Calculated properties

Formula & Case & Method & Remark & Energy of the highest occupied electronic state of the slab with respect to the vacuum level [eV] & Slab CBM position on the absolute (vacuum) energy scale [eV] \\
\hline
amorphous HfO2 with 6.7 OH per nm² & full inhibitor layer of butylsilane (bound by SiH3(nBu) + H* → SiC4H11* + H2), 1.19 nm² cell, 4.2 molecules per nm² & r2SCAN+rVV10 & one patch of a glass that a learned potential made; this layer may not form & -5.92 & -1.61 \\
amorphous Al2O3 with 7.2 OH per nm² & full inhibitor layer of trimethoxy(phenyl)silane (bound by SiPh(OMe)3 + H* → SiC8H11O2* + CH4O), 1.11 nm² cell, 1.8 molecules per nm² & r2SCAN+rVV10 & one patch of a glass that a learned potential made; sensitive to the site; the full layer is bonded otherwise than a lone molecule; the slab has a lower form & -6.33 & -2.16 \\